Computed values

formula & system & method & remark & result \\
\hline
gaseous SnCl2I2 & name: dichlorodiiodotin & G0W0@ωB97X-D3(BJ)//ωB97X-D3(BJ) & - & binding energy of occupied level 1, counted from the highest, with levels of like energy grouped 10.4 eV \\
gaseous MnI & name: manganese monoiodide & G0W0@ωB97X-D3(BJ)//ωB97X-D3(BJ) & not checked against measurements & binding energy of occupied level 1, counted from the highest, with levels of like energy grouped 7.8 eV; binding energy of occupied level 2, counted from the highest, with levels of like energy grouped 9.4 eV; binding energy of occupied level 3, counted from the highest, with levels of like energy grouped 9.4 eV; binding energy of occupied level 4, counted from the highest, with levels of like energy grouped 10.6 eV; binding energy of occupied level 5, counted from the highest, with levels of like energy grouped 11.0 eV; binding energy of occupied level 6, counted from the highest, with levels of like energy grouped 14.2 eV \\
gaseous SnOCl & name: chlorooxotin & G0W0@ωB97X-D3(BJ)//ωB97X-D3(BJ) & not checked against measurements & binding energy of occupied level 1, counted from the highest, with levels of like energy grouped 10.4 eV; binding energy of occupied level 2, counted from the highest, with levels of like energy grouped 10.5 eV; binding energy of occupied level 3, counted from the highest, with levels of like energy grouped 11.3 eV; binding energy of occupied level 4, counted from the highest, with levels of like energy grouped 11.8 eV; binding energy of occupied level 5, counted from the highest, with levels of like energy grouped 11.8 eV; binding energy of occupied level 6, counted from the highest, with levels of like energy grouped 11.9 eV \\
gaseous ReCl2 & name: rhenium dichloride & G0W0@ωB97X-D3(BJ)//ωB97X-D3(BJ) & not checked against measurements & binding energy of occupied level 1, counted from the highest, with levels of like energy grouped 9.4 eV; binding energy of occupied level 2, counted from the highest, with levels of like energy grouped 10.9 eV; binding energy of occupied level 3, counted from the highest, with levels of like energy grouped 11.6 eV; binding energy of occupied level 4, counted from the highest, with levels of like energy grouped 11.6 eV; binding energy of occupied level 5, counted from the highest, with levels of like energy grouped 12.1 eV; binding energy of occupied level 6, counted from the highest, with levels of like energy grouped 12.2 eV \\
gaseous Ga(acac)3 & name: tris(acetylacetonato)gallium & G0W0@ωB97X-D3(BJ)//ωB97X-D3(BJ) & - & binding energy of occupied level 1, counted from the highest, with levels of like energy grouped 8.4 eV \\
gaseous SiH2Me2 & name: dimethylsilane & G0W0@ωB97X-D3(BJ)//ωB97X-D3(BJ) & - & binding energy of occupied level 1, counted from the highest, with levels of like energy grouped 11.4 eV; binding energy of occupied level 2, counted from the highest, with levels of like energy grouped 11.7 eV; binding energy of occupied level 3, counted from the highest, with levels of like energy grouped 11.9 eV; binding energy of occupied level 4, counted from the highest, with levels of like energy grouped 14.2 eV; binding energy of occupied level 5, counted from the highest, with levels of like energy grouped 14.7 eV; binding energy of occupied level 6, counted from the highest, with levels of like energy grouped 17.0 eV \\
gaseous SiH(OMe)2 & name: hydridodimethoxosilicon & G0W0@ωB97X-D3(BJ)//ωB97X-D3(BJ) & not checked against measurements & binding energy of occupied level 1, counted from the highest, with levels of like energy grouped 8.0 eV; binding energy of occupied level 2, counted from the highest, with levels of like energy grouped 11.0 eV; binding energy of occupied level 3, counted from the highest, with levels of like energy grouped 11.3 eV; binding energy of occupied level 4, counted from the highest, with levels of like energy grouped 11.7 eV; binding energy of occupied level 5, counted from the highest, with levels of like energy grouped 12.0 eV; binding energy of occupied level 6, counted from the highest, with levels of like energy grouped 12.1 eV \\
gaseous Rh(EtCp)(C2H4)2 & name: (ethylcyclopentadienyl)bis(ethylene)rhodium & G0W0@ωB97X-D3(BJ)//ωB97X-D3(BJ) & not checked against measurements & binding energy of occupied level 1, counted from the highest, with levels of like energy grouped 7.2 eV; binding energy of occupied level 2, counted from the highest, with levels of like energy grouped 7.9 eV; binding energy of occupied level 3, counted from the highest, with levels of like energy grouped 8.4 eV; binding energy of occupied level 4, counted from the highest, with levels of like energy grouped 8.7 eV; binding energy of occupied level 5, counted from the highest, with levels of like energy grouped 8.9 eV; binding energy of occupied level 6, counted from the highest, with levels of like energy grouped 10.0 eV \\
gaseous Hf(NMe2)2(OH) & name: bis(dimethylamido)(hydroxo)hafnium & G0W0@ωB97X-D3(BJ)//ωB97X-D3(BJ) & not checked against measurements & binding energy of occupied level 1, counted from the highest, with levels of like energy grouped 5.8 eV; binding energy of occupied level 2, counted from the highest, with levels of like energy grouped 8.2 eV; binding energy of occupied level 3, counted from the highest, with levels of like energy grouped 8.5 eV; binding energy of occupied level 4, counted from the highest, with levels of like energy grouped 10.7 eV; binding energy of occupied level 5, counted from the highest, with levels of like energy grouped 11.4 eV; binding energy of occupied level 6, counted from the highest, with levels of like energy grouped 11.6 eV \\
gaseous InMeBr2 & name: dibromo(methyl)indium & G0W0@ωB97X-D3(BJ)//ωB97X-D3(BJ) & - & binding energy of occupied level 1, counted from the highest, with levels of like energy grouped 10.3 eV \\
gaseous AuCl(PF3) & name: chloro(trifluorophosphine)gold & G0W0@ωB97X-D3(BJ)//ωB97X-D3(BJ) & not checked against measurements & binding energy of occupied level 1, counted from the highest, with levels of like energy grouped 10.4 eV; binding energy of occupied level 2, counted from the highest, with levels of like energy grouped 11.1 eV; binding energy of occupied level 3, counted from the highest, with levels of like energy grouped 12.3 eV; binding energy of occupied level 4, counted from the highest, with levels of like energy grouped 12.5 eV; binding energy of occupied level 5, counted from the highest, with levels of like energy grouped 13.5 eV; binding energy of occupied level 6, counted from the highest, with levels of like energy grouped 16.3 eV \\
gaseous InClI & name: chloroiodoindium & G0W0@ωB97X-D3(BJ)//ωB97X-D3(BJ) & not checked against measurements & binding energy of occupied level 1, counted from the highest, with levels of like energy grouped 8.7 eV; binding energy of occupied level 2, counted from the highest, with levels of like energy grouped 10.1 eV; binding energy of occupied level 3, counted from the highest, with levels of like energy grouped 11.2 eV; binding energy of occupied level 4, counted from the highest, with levels of like energy grouped 11.6 eV; binding energy of occupied level 5, counted from the highest, with levels of like energy grouped 12.0 eV; binding energy of occupied level 6, counted from the highest, with levels of like energy grouped 13.7 eV \\
gaseous NiClBr & name: bromochloronickel & G0W0@ωB97X-D3(BJ)//ωB97X-D3(BJ) & not checked against measurements & binding energy of occupied level 1, counted from the highest, with levels of like energy grouped 11.2 eV; binding energy of occupied level 2, counted from the highest, with levels of like energy grouped 11.2 eV; binding energy of occupied level 3, counted from the highest, with levels of like energy grouped 12.0 eV; binding energy of occupied level 4, counted from the highest, with levels of like energy grouped 12.0 eV; binding energy of occupied level 5, counted from the highest, with levels of like energy grouped 12.2 eV; binding energy of occupied level 6, counted from the highest, with levels of like energy grouped 12.4 eV \\
gaseous CoI(CO) & name: carbonyliodocobalt & G0W0@ωB97X-D3(BJ)//ωB97X-D3(BJ) & not checked against measurements & binding energy of occupied level 1, counted from the highest, with levels of like energy grouped 8.7 eV; binding energy of occupied level 2, counted from the highest, with levels of like energy grouped 8.9 eV; binding energy of occupied level 3, counted from the highest, with levels of like energy grouped 9.5 eV; binding energy of occupied level 4, counted from the highest, with levels of like energy grouped 9.9 eV; binding energy of occupied level 5, counted from the highest, with levels of like energy grouped 10.1 eV; binding energy of occupied level 6, counted from the highest, with levels of like energy grouped 10.3 eV \\
gaseous Pd(PF3) & name: (trifluorophosphine)palladium & G0W0@ωB97X-D3(BJ)//ωB97X-D3(BJ) & not checked against measurements & binding energy of occupied level 1, counted from the highest, with levels of like energy grouped 8.6 eV; binding energy of occupied level 2, counted from the highest, with levels of like energy grouped 9.3 eV; binding energy of occupied level 3, counted from the highest, with levels of like energy grouped 10.0 eV; binding energy of occupied level 4, counted from the highest, with levels of like energy grouped 13.6 eV; binding energy of occupied level 5, counted from the highest, with levels of like energy grouped 15.4 eV; binding energy of occupied level 6, counted from the highest, with levels of like energy grouped 15.8 eV \\
gaseous ZnFCl & name: chlorofluorozinc & G0W0@ωB97X-D3(BJ)//ωB97X-D3(BJ) & - & binding energy of occupied level 1, counted from the highest, with levels of like energy grouped 12.3 eV \\